Compound	Symmetry	System	Functional	Work function [eV]
TiNb2CN2	Imm2	(010) surface plane, 6.5 Å thick	PBEsol	3.1